Simulation summary

We ran optB88-vdW on orthorhombic ScTaB$_4$ (Pmmm) (on the lattice of ScVB4) and found that its DOS near E$_F$ (about ±0.2 eV) is 0.108 states/eV per atom. When Sr2CuCl4I2 (I4/mmm) (at 1.5 GPa) is calculated with r2SCAN+SOC, the DOS near E$_F$ (about ±0.2 eV) is 0.309 states/eV per atom. We ran DFT-LDA on monoclinic AsNiSe$_3$ (C2/m) (at 4.5 GPa) and found that its DOS near E$_F$ (about ±0.2 eV) is 0.600 states/eV per atom. We ran r2SCAN meta-GGA on famatinite (Cu$_3$SbS$_4$) (+3% biaxial strain in the (100) plane, other dimensions held) and found that its DOS near E$_F$ (about ±0.2 eV) is 0.199 states/eV per atom and its direction-averaged in-plane stress σ$_{ip}$ (positive for tension) is 4.328 GPa.